First-principles data

DFT-HSE06 run on orthorhombic LuSc₂InGaN₅ (Imm2) finished: calculated energy band gap = 2.27 eV
QSGW run on LiNbO3-type ZnGeO₃ (R3c) finished: calculated energy band gap = 5.18 eV
DFT-HSE06 run on A15 V₃Ir, [001], [110] shear strain component = +1.5% finished: calculated energy band gap = 0.00 eV [experiment: unstrained V3Ir (A15, Pm-3n): band gap 0 eV (a metal, no gap)]
DFT-HSE06 run on cubic CsNa₂Bi (Fm-3m) finished: calculated energy band gap = 0.51 eV
r2SCAN+SOC run on Ga2AlSb3 (F222) finished: calculated energy band gap = 0.00 eV
DFT-HSE06 run on Rh4Ni (I4/m), at 10 GPa finished: calculated energy band gap = 0.00 eV
DFT-HSE06 run on wurtzite ZnO, [0001], [1-100] shear strain component = +6.75% finished: calculated energy band gap = 2.44 eV [experiment: unstrained ZnO (P63mc): band gap 3.2 eV (300 K)]
DFT-HSE06 run on tetragonal ordered Ba₀.₂₅Ca₀.₇₅Se (P4/mmm), external pressure of 2 GPa finished: calculated energy band gap = 2.73 eV